Simulation summary

formula; case; theory; remark; shortest distance from the molecule's Mo to the surface's Mo [Å]; shortest distance from the molecule's C to the surface's Mo [Å]; shortest distance from the molecule's O to the surface's Mo [Å]; elongation of the molecule's most stretched Mo-C bond on adsorption [%]; net Bader charge of the adsorbed molecule [e]
bare Mo(110); tricarbonyl(cycloheptatriene)molybdenum adsorbed, 1.12 nm² cell; r²SCAN+rVV10; the adsorbed molecule has a nearly broken bond; 2.72; 2.20; 2.12; 48; -2.90